Simulation summary

r2SCAN meta-GGA gives Sr2ZrPbO6 (P21/c) a static relative permittivity of 24.3.
DFT (PBEsol) gives TiSiC2 (R3m) (remark: doubtful) a directional harmonic mean hole mass ⟨1/m_h*⟩⁻¹ of 1.752 m0.
DD-RSH-CAM predicts that γ-InSe (R3m) (+3% shear strain between [1-100] and [0001]) has a calculated band gap of 1.47 eV. As measured, unstrained InSe (γ, R3m) has a band gap of 1.25 eV (single crystal, 298 K, PL peak energy, exfoliated multilayer flake about 20 nm thick, photoluminescence).
HSE06 hybrid DFT predicts that SrSn2Te3 (P-3m1) has a Debye temperature from elastic wave velocities of 213.1 K.
r2SCAN meta-GGA gives RbCsTe (P4/nmm) an atomic volume of 51.1 Å3/atom.
r²SCAN+rVV10 predicts that CuBi2CrO6 (C2/m) has a D(E) averaged from about 0.4 eV below to about 0.4 eV above E_F of 0.247 states/eV per atom, a DOS spin polarization near E_F of 96.02 % and a largest atomic spin magnetic moment of 1.976 μ_B.
WC predicts that TaNbGe (Fmmm) (+2% uniaxial strain along [001]) has a D(E) averaged from about 0.2 eV below to about 0.2 eV above E_F of 0.693 states/eV per atom.
r²SCAN+D3(BJ) gives TiPt2S2Se4 (P3m1) (-1% biaxial strain in the (0001) plane) (remark: without LO-TO splitting) a top zone-centre optical mode of 341 1/cm.